First-principles data

| crystal | space group | case | theory | remark | result |
|---|---|---|---|---|---|
| β-silicon nitride | - | Al_Si-V_N, 3-coordinate N site, mean N–Si bond length 1.74 Å, spin-only moments 1 μB (charge -1) and 0 μB (charge -2) | HISS | the pair isn't bound at some charges; such values missed their lab check | reorganization energy in charge state -1, from the optimized geometry of charge state -2 0.96 eV; Huang–Rhys factor in charge state -1, starting from the geometry of charge state -2 17; effective phonon energy at charge -1, -1/-2 configuration coordinate 50 meV; reorganization energy in charge state -2, from the optimized geometry of charge state -1 0.98 eV; Huang–Rhys factor in charge state -2, starting from the geometry of charge state -1 16; effective phonon energy at charge -2, -1/-2 configuration coordinate 55 meV |
| beta-gallium oxide | - | C_O-V_O, on O bonded to 4 Ga at 2.01 Å on average and O bonded to 3 Ga at 1.87 Å on average, magnetization 1 μB per cell at charge -1 and 0 μB per cell at charge -2, not the lowest-energy form at charge -1 | HISS | one charge is never the lowest (negative U); such values missed their lab check | reorganization energy in charge state -1, from the optimized geometry of charge state -2 1.22 eV; Huang–Rhys factor in charge state -1, starting from the geometry of charge state -2 31; effective phonon energy at charge -1, -1/-2 configuration coordinate 34 meV; reorganization energy in charge state -2, from the optimized geometry of charge state -1 1.42 eV; Huang–Rhys factor in charge state -2, starting from the geometry of charge state -1 29; effective phonon energy at charge -2, -1/-2 configuration coordinate 44 meV |
| bixbyite indium oxide | Ia3̄, cubic | Zn_In-V_In, 6-fold O-coordinated In site (mean distance 2.18 Å) and 6-fold O-coordinated In site (mean distance 2.19 Å), total magnetic moment 4 μB for q = +2 and 3 μB for q = +1 | HISS | the same atoms are lower as another defect; the spin is unsure; such values missed their lab check | reorganization energy in charge state +2, from the optimized geometry of charge state +1 1.17 eV; Huang–Rhys factor in charge state +2, starting from the geometry of charge state +1 37; effective phonon energy at charge +2, +2/+1 configuration coordinate 28 meV; reorganization energy in charge state +1, from the optimized geometry of charge state +2 1.25 eV; Huang–Rhys factor in charge state +1, starting from the geometry of charge state +2 36; effective phonon energy at charge +1, +2/+1 configuration coordinate 31 meV |
| indium phosphide (InP) | - | C_In center | r2SCAN+rVV10 with HSE06 band edges | unreliable, as a larger cell changes the relaxation energy greatly; this method missed its lab check on levels | structural relaxation energy after a defect of charge 0 captures a hole 0.19 eV |
| α-quartz SiO2 | P3221 | Al on Si's site next to Ge on Si's site, net spin 1 μB at charge 0 and 0 μB at charge -1 | DD-r2SCAN | such values missed their lab check | reorganization energy in charge state 0, from the optimized geometry of charge state -1 1.48 eV; Huang–Rhys factor in charge state 0, starting from the geometry of charge state -1 33; effective phonon energy at charge 0, 0/-1 configuration coordinate 38 meV; reorganization energy in charge state -1, from the optimized geometry of charge state 0 1.72 eV; Huang–Rhys factor in charge state -1, starting from the geometry of charge state 0 32; effective phonon energy at charge -1, 0/-1 configuration coordinate 48 meV |
| zinc selenide (ZnSe) | - | Cr_Zn center, spin-polarized, total moment 4 μB at charge state 0 and 5 μB at charge state -1 | HSE06 hybrid DFT | such values missed their lab check | reorganization energy in charge state 0, from the optimized geometry of charge state -1 0.22 eV; Huang–Rhys factor in charge state 0, starting from the geometry of charge state -1 15; effective phonon energy at charge 0, 0/-1 configuration coordinate 12 meV; reorganization energy in charge state -1, from the optimized geometry of charge state 0 0.22 eV; Huang–Rhys factor in charge state -1, starting from the geometry of charge state 0 15; effective phonon energy at charge -1, 0/-1 configuration coordinate 13 meV |
| α-alumina | - | Ta_Al center, spin-polarized, total moment 1 μB at charge state +1 and 2 μB at charge state 0 | r2SCAN meta-GGA | such values missed their lab check | reorganization energy in charge state +1, from the optimized geometry of charge state 0 1.15 eV; Huang–Rhys factor in charge state +1, starting from the geometry of charge state 0 15; effective phonon energy at charge +1, +1/0 configuration coordinate 67 meV; reorganization energy in charge state 0, from the optimized geometry of charge state +1 1.17 eV; Huang–Rhys factor in charge state 0, starting from the geometry of charge state +1 16; effective phonon energy at charge 0, +1/0 configuration coordinate 64 meV |
| cadmium telluride (CdTe) | - | Ge_Te center | r2SCAN+rVV10 with HSE06 band edges | may be too deep; unreliable, as a larger cell changes the relaxation energy greatly | lattice reorganization energy λ (e⁻ capture, initial q = +2) 1.45 eV |